First-principles data

According to r²SCAN+rVV10, Pr(ClO3)3·2H2O (space group No. 19) has a hole effective mass along c of 5.2 m0. According to r²SCAN+rVV10, K4HoAc3S8 (space group No. 166) has an ab-plane hole mass of 1.4 m0 and a hole effective mass along c of 4.2 m0. According to r²SCAN+rVV10, epsilon-InSe (space group P-6m2) has an ab-plane hole mass of 1.6 m0 and a hole effective mass along c of 0.11 m0. When InSe (γ, R3m) is measured, the hole mass is 0.73 m_e (in the basal plane, photoluminescence) and the hole mass is 0.17 m_e (along c, photoluminescence). At the r²SCAN level, KLu(SeO4)2 (space group No. 148) shows an ab-plane hole mass of 10 m0 and a hole effective mass along c of 7.6 m0. At the r²SCAN+rVV10 level, C13H21Cl2FN2Pd (space group No. 2) shows an effective hole mass along a direction 4 degrees from the crystallographic b axis of 3.1 m0 and a hole mass 11° off [111] of 21 m0. According to r²SCAN+rVV10, Li2In2Se3S (space group No. 5) has a hole band mass in a direction inclined at 17° to [100] of 0.39 m0, a hole effective mass along the b axis of 1.1 m0 and a valence-band hole effective mass at an angle of 17° to the reciprocal axis c* of 4.1 m0. According to r²SCAN+rVV10, MnGe6Se8 (space group No. 148) has an ab-plane hole mass of 0.67 m0 and a hole effective mass along c of 1.9 m0. At the r²SCAN+rVV10 level, Rb2Mg3SiAs4 (space group C222) shows a hole effective mass along the b axis of 0.50 m0, a mh* (∥ a) of 0.93 m0 and a hole effective mass along c of 2.0 m0. According to r²SCAN, Sn3GeO5 (space group No. 4) has a hole band mass in a direction inclined at 2° to [100] of 0.69 m0, a hole effective mass along the b axis of 0.88 m0 and a valence-band hole effective mass at an angle of 2° to the reciprocal axis c* of 1.3 m0. At the r²SCAN level, Na3Ca2TcO6 (space group No. 12) shows a hole mass 10° off [101] of 4.2 m0, a hole effective mass along the b axis of 4.8 m0 and a hole mass 9° off [10−1] of 12 m0. According to r²SCAN+rVV10, Hg3GeS2F6 (space group No. 164) has an ab-plane hole mass of 5.3 m0 and a hole effective mass along c of 1.6 m0. At the r²SCAN+U level, Mn9Al2Si8O24(OH)8 (space group P-1) shows an effective hole mass along a direction 3 degrees from the crystallographic b axis of 17 m0.